Computed values

TaInO2 in P-6m2 was studied in SevenNet-0 (machine-learned potential), where its formation energy equals -1.78 eV/atom.
monoclinic SnSi<sub>5</sub>Ge<sub>6</sub> in No. 6 (under uniaxial strain of +1.6% in the [100] direction) was studied in GGA-PBE, where its energy relative to the unstrained cell equals 2.140 meV/atom and its uniaxial stress, positive in tension equals 1.938 GPa.